First-principles data

ωB97X-D3(BJ) gives the product complex of the gas-phase abstraction WOF4 + SiCl3 → WOF3 + SiCl3F (doublet) a W-F distance (bond that the reaction breaks) of 2.29 Å, a W-F Mayer bond order (bond that the reaction breaks) of 0.18, a Si-F distance (bond that the reaction forms) of 1.63 Å and a Si-F Mayer bond order (bond that the reaction forms) of 0.93.